Computed values

According to PBEsol, the (112̄0) surface plane of rhombohedral La₂ZnVO₆ (R3̄) (5.6 Å film) (remark: doubtful: the result may have an error that comes from the set-up or the analysis) has a largest spin moment on one atom of 0.703 μB.

According to rSCAN, MoN (P63/mmc) has a density of states within about 0.4 eV of the Fermi level of 0.396 states/eV per atom.

According to HSE06, the point defect Bi(Te) in tetragonal ordered CdSe₀.₅Te₀.₅ (I4̄2d) (1 in 8) has a calculated gap between filled and empty levels of 0.000 eV and a largest spin moment on one atom of 0.314 μB.

According to r2SCAN+SOC, the point defect Cd(Ga) in orthorhombic In₃GaN₂As₂ (Amm2) (1 in 4) has a density of states within about 0.4 eV of the Fermi level of 0.181 states/eV per atom.

At the r²SCAN level, the point defect Zn(Se)⁰ (site 5 of 6) in trigonal Cd₅ZnSe₆ (P3m1) (36-atom cell) shows a net spin moment of the cell of 1.924 μB and a largest spin moment on one atom of 0.208 μB.

At the OFR2 level, the point defect Cd(Mn) in hexagonal MnNi₃ (P6₃/mmc) (1 in 6) (remark: doubtful: it includes the strain energy of another functional's geometry) shows a substitution energy of 1.12 eV.

At the PBEsol level, the point defect V(Zr)⁰ in cubic ordered Hf₀.₅Zr₀.₅Al₂ (F4̄3m) (24-atom cell) shows a density of states within about 0.4 eV of the Fermi level of 0.413 states/eV per atom.

At the HSE06 level, the (112̄0) surface plane of rhombohedral Sc₄Ir₃Ag (R3̄m) (9.1 Å film) shows a work function of 3.89 eV.